Simulation summary

| Crystal | Space group | System | Theory | Cell spin magnetic moment [Bohr magnetons] | Largest local spin magnetic moment μ_spin [Bohr magnetons] |
|---|---|---|---|---|---|
| β′-MoO3 | P21/c | Mg substituting for Mo (site 1 of 2), 1 in 8 | LDA | 4 | 1.453 |